ωB97M-V/C-PCM//B3LYP-D4 predicts that the aqueous cleavage of the Si-H bond of Si(OSiH3)(SiH3)(OH)-H (a cluster model of silicon with oxygen) by OH⁻ (3 further explicit waters, etchant at 1 mol/L, associative path) (remark: this method missed its lab check) has a reactant-complex free energy at 25 °C, referenced to the free reactants of -15.1 kJ/mol, a G_rel of the 1st TS (Si–O formation with 2-fold H transfer, 25 °C, separated reactants as reference) of 24.9 kJ/mol, a ΔG of the first intermediate (adduct) vs. separated reactants at 25 °C of -4.6 kJ/mol, a ΔG_TS2 relative to the free reactants (Si-H breaking, T = 25 °C) of 20.5 kJ/mol, a free energy of intermediate 2, with the bond cleaved and a new group on the centre, relative to the isolated reactants at 25 °C of 1.9 kJ/mol and a ΔG_PC relative to isolated reactants (T = 25 °C) of -107.7 kJ/mol.
ωB97X-D3(BJ) gives gaseous CuS⁻ (singlet, anion of: copper monosulfide) a zero-point energy E_ZP of 0.027 eV and an ω_harm of 438 cm^-1.
ωB97X-D3(BJ) predicts that gaseous Ni(CO)3(PMe3)⁺ (doublet, cation of: tricarbonyl(trimethylphosphine)nickel) has a distance from the nickel centre to a ligand carbon atom of 1.923 Å, a Ni–P distance of 2.274 Å, a C–Ni–C angle of 119 deg, a smallest C–Ni–P valence angle of 96 deg and a maximum C-Ni-P angle of 97 deg.
HSE predicts that Bi-substituted polar orthorhombic ZrO2 with Bi on 18.8% of cation sites and 4.69% of the O sites vacant to compensate it (stress-free, one quasi-random Zr26Bi6O61 cell) (remark: not checked against measurements; a more distorted form of the stress-free polar phase is lower) has an a-axis length of 5.373 Å, a unit-cell parameter b of 5.141 Å and a c-axis length of 5.163 Å.
B3LYP-D4/C-PCM predicts that the first transition state in the aqueous cleavage of the Hf-O bond of Hf(OH)3-OY(OH)2(H2O) (a cluster model of doped or mixed HfO2) by HF (3 further explicit waters, etchant at 1 mol/L, a path on which the metal first binds the new group; at this point: Hf-F forms) has an interatomic distance r(Hf-O) for the bond to the departing group of 2.145 Å, an abs(ν_imag) of 70 cm^-1, a Hf···F distance for the bond being formed of 3.057 Å and a ∠(incoming group···central atom–leaving group) of 75 deg.
optB88-vdW//r2SCAN+rVV10 predicts that the reaction SiMe2(nBu)(NMe2) → SiMe2(nBu)* + NMe2* (SiMe2(nBu)(NMe2) = butyl(dimethylamino)dimethylsilane) on TiN(100) (clean surface) (1.16 nm² cell) (remark: r2SCAN+rVV10 missed its lab check on barriers; crowded by its periodic images) has a transition-state energy relative to the adsorbed state of 1.37 eV and an apparent barrier (transition state vs. separated reactants) of -0.14 eV.
transition-state theory on ωB97M-V//r2SCAN+rVV10 gives the reaction OH* + EtOH → OEt* + H2O (EtOH = ethanol) on hydroxylated monoclinic ZrO2(-111) with 4.5 bridging OH nm⁻² (1.33 nm² cell, gas at 10 Pa) (remark: not checked against measurements; an upper limit) a −k_B d ln k_des/d(1/T) of the gaseous product at 250 °C of 1.21 eV and a log10 of the desorption rate constant of the gaseous product in s⁻¹ at 250 °C of 5.3.
transition-state theory on rev-vdW-DF2//r2SCAN+rVV10 predicts that (cyclopentadienyl)tris(dimethylamido)hafnium adsorbed on a full inhibitor layer of methanethiol (bound by MeSH → CH3S* + ½ H2; 6.3 per nm²) on bare Ru(0001) surface (1.57 nm² cell, gas at 10 Pa) (remark: not checked against measurements; with estimated vibrations) has a log10(equilibrium coverage) of the molecularly adsorbed species at 250 °C, as a fraction of sites and with reactions neglected of -10.8.
harmonic transition-state theory on r2SCAN+rVV10//rev-vdW-DF2 gives the reaction Ti(CH3CH(CH3)O)2* → Ti(CH3CH(CH3)O)(CH3C(CH3)O)* + H* on Si-terminated C49-TiSi2(021) (axes a < c < b) (remark: the same calculation in rev-vdW-DF2 missed its lab check on barriers; the surface itself rearranges; the barrier may be too low, as DFT didn't follow the whole path; the saddle is mainly another motion than the bond's breaking) a log10(k_1/s⁻¹), forward step, T = 200 °C of 0.8, a log10(k_1/s⁻¹), forward step, T = 300 °C of 2.8, a log10(k_1/s⁻¹), forward step, T = 400 °C of 4.2 and a log10 of the reverse reaction rate per site in s⁻¹ at unit coverages and 300 °C of -2.4.
PBEsol ΔSCF on r2SCAN geometries gives an N atom (bonded to 6 Ti at 2.08 to 2.33 Å; 3.0 Å from the defect's centre; 2.1 Å into the electrode from the electrode's outer plane) at O on N's site (4.3 Å into the electrode from the electrode's outer plane) in a stack of TiN(001)/a-HfO2/TiN(001) stack with 5.2 extra O atoms per nm² (remark: atoms' shifts narrowly missed their lab check; one small model of the interface; the stack has a lower, rebuilt form) a N 1s CLS vs. the same atom with the defect absent of 0.10 eV, a ΔE_B^initial(N 1s) vs. the same atom without the defect of 0.07 eV and a contribution of final-state screening to the nitrogen 1s XPS shift compared with the same atom without the defect of 0.03 eV.
r2SCAN ΔSCF gives a N-on-Si antisite (N_Si) in beta-Si3N4 (charge -3, atom: N with 2 N at 1.48 to 1.62 Å and 1 Si at 1.89 Å, part of the defect) (remark: such values missed their lab check) a ΔE_B(N 1s) relative to the perfect-crystal N site average of -0.74 eV, a N 1s BE shift due to initial-state effects, relative to the pristine bulk value averaged over N sites of -0.42 eV and a final-state contribution to the N 1s core-level shift relative to the average over N sites in the perfect crystal of -0.32 eV.
PBE0-D3(BJ)/SMD//B3LYP-D4 with no outer waters predicts that aqueous complex formation ([Zn(H2O)6]^2+ + C2H2N3^- = [Zn(C2H2N3)(H2O)5]^+ + H2O) (ligand, in any protonation state: 1,2,4-triazole) (remark: the same calculation in ωB97M-V/SMD missed its lab check; the method's mean absolute error on like measurements is 8.8 log units) has a log10 of the stability constant at 25 °C of 9.6.